{"compound": "ordered In0.5Ga0.5N", "space_group": "P4/mmm", "method": "GFN1-xTB (tight binding)", "energy of mixing ΔE_mix (reference states: GaN and InN, both in space group Fm-3m) [meV atom⁻¹]": -58.05}